First-principles data

According to rev-vdW-DF2, CH₃C adsorbed on the Si-terminated TiSi(210) surface (b < c < a) has a d_min(C–Si), adsorbate C to surface Si of 1.91 Å, a d_min(C–Ti), adsorbate C to surface Ti of 2.04 Å, a d_min(H–Ti), adsorbate H to surface Ti of 2.08 Å, a d(C–C) in the adsorbate of 1.49 Å and a r_max(C–H), adsorbate-internal bonds of 1.16 Å.
According to rev-vdW-DF2, a CH₃CH(CH₂)O surface species on C54-TiSi₂(131) with Si and Ti in the outermost layer (axis lengths a < b < c) has a d_min(C–Si), adsorbate C to surface Si of 1.96 Å, a d_min(C–Ti), adsorbate C to surface Ti of 2.62 Å, a d_min(H–Ti), adsorbate H to surface Ti of 2.11 Å, a d_min(O–Ti), adsorbate O to surface Ti of 1.82 Å, a longest C–C bond in the adsorbed species of 1.54 Å and a d(C–O) in the adsorbate of 1.41 Å.
At the rev-vdW-DF2 level, CHCHCCCH* on Co/Si-terminated CoSi(100) shows a d_min(C–Si), adsorbate C to surface Si of 1.87 Å, a d_min(C–Co), adsorbate C to surface Co of 1.88 Å, a r_max(C–H), adsorbate-internal bonds of 1.10 Å and a longest C–C bond in the adsorbed species of 1.45 Å.
At the rev-vdW-DF2 level, Cp adsorbed on Ni/Si-terminated NiSi(111) shows a d_min(C–Si), adsorbate C to surface Si of 1.91 Å and a longest C–C bond in the adsorbed species of 1.56 Å.
At the rev-vdW-DF2 level, the CH₃C(CH₂)(CH₃)N adsorbate on a tetragonal MoSi₂(112) slab with Si termination and a pre-existing Si adlayer of 16.9 atoms/nm² (1.24 nm² cell) (remark: the surface itself rearranges; the layer rearranges into a lower form than its reference) shows a d_min(C–Si), adsorbate C to surface Si of 1.95 Å, a d_min(N–Si), adsorbate N to surface Si of 1.76 Å, a longest C–C bond in the adsorbed species of 1.57 Å and a d(C–N) in the adsorbate of 1.51 Å.
At the rev-vdW-DF2 level, cyclo[CCH₂CHCHCHCH₂CH₂CH] on Si-terminated IrSi(011) (axes b < a < c) shows a d_min(C–Si), adsorbate C to surface Si of 1.87 Å, a d_min(C–Ir), adsorbate C to surface Ir of 2.49 Å and a longest C–C bond in the adsorbed species of 1.55 Å.
At the rev-vdW-DF2 level, CH3C(O)CHC(C)O adsorbed on Si-terminated CoSi2(111) (remark: the surface itself rearranges) shows a d_min(C–Si), adsorbate C to surface Si of 1.83 Å, a d_min(C–Co), adsorbate C to surface Co of 2.01 Å, a d_min(O–Si), adsorbate O to surface Si of 1.72 Å, a longest C–C bond in the adsorbed species of 1.49 Å and a d(C–O) in the adsorbate of 1.33 Å.
At the rev-vdW-DF2 level, CNH adsorbed on the Si-terminated HfSi(210) surface (b < c < a) shows a d_min(C–Si), adsorbate C to surface Si of 2.01 Å, a d_min(C–Hf), adsorbate C to surface Hf of 2.15 Å, a d_min(N–Hf), adsorbate N to surface Hf of 2.30 Å, a d(C–N) in the adsorbate of 1.38 Å and a d(N–H) in the adsorbate of 1.03 Å.
According to rev-vdW-DF2, CCCC adsorbed on Ru/Si-terminated CsCl-type RuSi(110) (remark: the surface itself rearranges) has a d_min(C–Si), adsorbate C to surface Si of 1.86 Å, a d_min(C–Ru), adsorbate C to surface Ru of 2.08 Å and a longest C–C bond in the adsorbed species of 1.39 Å.
According to rev-vdW-DF2, CH₃C on the Si-terminated (111) surface of NiSi₂ has a d_min(C–Si), adsorbate C to surface Si of 1.91 Å, a d_min(C–Ni), adsorbate C to surface Ni of 2.10 Å, a d(C–C) in the adsorbate of 1.52 Å and a d(C–H) in the adsorbate of 1.10 Å.
According to rev-vdW-DF2, C₂H₂ adsorbed on δ-Ni₂Si(100) (b < a < c setting) with Ni termination has a d_min(C–Si), adsorbate C to surface Si of 1.99 Å, a d_min(C–Ni), adsorbate C to surface Ni of 2.04 Å, a d(C–H) in the adsorbate of 1.10 Å and a d(C–C) in the adsorbate of 1.41 Å.
At the rev-vdW-DF2 level, CH₃C on the Si-terminated PtSi(011) surface (axes b < a < c) (remark: the surface itself rearranges) shows a d_min(C–Si), adsorbate C to surface Si of 1.86 Å, a d_min(C–Pt), adsorbate C to surface Pt of 2.40 Å, a d(C–C) in the adsorbate of 1.49 Å and a d(C–H) in the adsorbate of 1.10 Å.